The etch step HF(g) → F (on 1 Si) + H (on 1 N), with the surface's N-Si parted (HF splitting its H-F bond, starting over Si and N) on uncovered (10-10) surface of beta-phase Si3N4 (simulation box with 1.32 nm² in-plane area) was studied in HSE06-D3(BJ)//r²SCAN+rVV10 (remark: the product has a lower form), where its calculated gap of the thin slab with its surface states (with the products adsorbed) equals 2.67 eV.
A nearest-neighbor As(C)–V(C) pair in cubic C (Fd-3m) (charge 0, spin 1/2, about C2h symmetry, nucleus: As with 6 C at 1.99 to 2.02 Å, part of the defect, 2.01 Å from the atom with the most spin) was studied in DD-PBE0 on HSE06 geometries, where its quadrupole coupling eQVzz/h of ⁷⁵As equals 58.7 MHz and its net spin on the atom (in its Voronoi cell) equals -0.004 electrons.
A Ga atom (neighbours O at 1.81, 1.86, 2.09 and 2.10 Å; nearest metal Zn at 2.92 Å; 1.85 Å from the defect) with the most spin in its sphere at an O vacancy (charge +1; the missing O was bonded to 2 In, 1 Ga and 1 Zn; nearest metals Ga at 1.8 Å, In at 2.3 Å, In at 2.4 Å, Zn at 2.5 Å and Ga at 3.2 Å) in amorphous indium gallium zinc oxide with an atomic ratio of In:Ga:Zn = 2:1:3 was studied in LAK on r²SCAN geometries (remark: a learned potential made the glass; it may ionize in a larger cell; this form is never the stable one in HSE06), where its net s spin on the atom (in its PAW sphere) equals 0.056 electrons, its net p spin on the atom (in its PAW sphere) equals 0.053 electrons and its net d spin on the atom (in its PAW sphere) equals 0.010 electrons.
Within HSE06-D3(BJ)//r²SCAN+rVV10, the reaction O-WCl4* + AlHMe2 → O-WHCl3* + AlMe2Cl (ligand swap with a co-reactant; following O-H* + WCl5 → O-WCl4* + HCl; the grafted W is bonded to one O and one OH of the surface) on silanol-terminated SiO2(101) in the α-cristobalite structure, α_OH = 4.9 OH/nm² (single silanols only) (slab model with a 1.63 nm² lateral cell) (remark: not checked against measurements) is found to have an activation barrier (from the adsorbed state) of 0.12 eV, a transition-state energy (relative to the separated reactants) of -1.67 eV, a reverse barrier (from the adsorbed products) of 0.34 eV and an overall barrier (largest rise from any state to a later one, desorption included) of 1.15 eV.
A nearest-neighbor C(Si)–V(Si) pair in Si (N↑ − N↓ equivalent to 1 μB at q = +1 and 0 μB at q = 0) was studied in r2SCAN meta-GGA (remark: the spin is unsure; may be a broken-symmetry spin state; such energies were too low in their lab check), where its vertical emission energy if radiative (electron capture at charge +1) equals 0.55 eV and its vertical photoionization energy (hole release from charge +1) equals 0.22 eV.
An In atom (bonded to 6 O at 2.06 to 2.24 Å) in amorphous InGaZnO4 of low density (5.24 g/cm³) (defect-free, quenched sample 6) was studied in LAK on r²SCAN geometries (remark: such values missed their lab check, which had only other elements; a learned potential made the glass), where its quadrupole coupling C_Q of ¹¹⁵In equals -74 MHz.
Ta(HN(CH3)2)(N(CH3)2)2(NH) adsorbed on N-terminated ε-TaN(10-11) was studied in rev-vdW-DF2 (remark: this method missed its lab check), where its formation energy (against Ta(s), CH4(g), NH3(g) and H2(g)) equals 0.09 eV.
Within r²SCAN+rVV10, a surface O atom (bonded to 4 Hf; 2.9 Å below the adsorbate-free surface's top heavy atom) beside intact adsorbed acetylacetone (enol) on clean monoclinic HfO2(001) surface (0.95 nm⁻² coverage) (remark: the surface is metastable, as it has a lower form; at best metastable, as a reacted form is lower; a bond of the surface opens) is found to have a shortest bond length O-Hf of 2.08 Å and a longest bond length O-Hf of 2.69 Å.
Within RPBE on rescaled rev-vdW-DF2 geometries, a layer of atomic O on the Si-terminated C54-TiSi2(111) surface (axes a < b < c, 4.4 O atoms/nm²) (remark: the same calculation in rev-vdW-DF2 missed its lab check on pure metals; the clean surface is partly reconstructed) is found to have a mean adsorption energy per O atom (O taken from gaseous H2O minus H2, negative if exothermic) of -0.87 eV.
Within ωB97M-V//ωB97X-D3(BJ), gaseous V(OH)2⁻ (triplet, anion of: dihydroxovanadium) (remark: a ground state's spin is unsure; spin-contaminated) is found to have an electronic energy of the quintet relative to the triplet of 0.27 eV.
N-doped Si3Ge (P-4m2, 2.08% of Si sites substituted, 7.5×10²⁰ cm⁻³) (ordered alloy, periodic array of neutral dopants, site beside 4 Si, at the undoped r2SCAN lattice, site symmetry m, no spin-orbit coupling) was studied in TASK on r²SCAN geometries (remark: not checked against measurements; other states lie between the host-like edges), where its calculated change in the band gap on doping (between the host-like band edges) equals 0.071 eV.
Within r²SCAN ΔSCF on r²SCAN+rVV10 geometries, an N atom (in C11H24HfN3, which has no bond to the surface; bonded to 2 C and Hf; one of 2 alike) of reacted HfCp(NMe2)3 (turned into C11H24HfN3 (with H from the slab, with no bond to the surface)) on 1 ML H(fcc)/Ru(0001) (0.99 nm⁻² coverage) (remark: not checked against measurements; other products may be lower; the hole is probably overscreened in this small cell; a charge-transfer final state, so the main line may lie higher) is found to have a core-level N 1s binding-energy shift (relative to N bonded to 2 C and Hf in gaseous HfCp(NMe2)3, after adding the adsorbate-free surface's work function) of 1.24 eV and a final-state (screening) part of the N 1s shift (relative to N bonded to 2 C and Hf in gaseous HfCp(NMe2)3, after adding the adsorbate-free surface's work function) of -1.41 eV.